Simulation summary

BN (space group F$\bar{4}$3m, no. 216), H–S defect pair (H$_\text{i}$–S$_\text{N}$), charge +1, spin 1/2, about Cs symmetry, nucleus: B with 4 N at 1.53 to 1.59 Å, 2.21 Å from the atom with the most spin, mean of 2 alike by PBEsol on HSE06 geometries (remark: this charge is never the stable one) → a$_{iso}$(¹¹B) 13.8 MHz, dipolar hyperfine coupling T of ¹¹B (A∥ = a$_{iso}$ + 2T) 0.93 MHz, C$_{Q}$(¹¹B) -0.45 MHz, N↑ − N↓ in the atom's Voronoi cell 0.021 electrons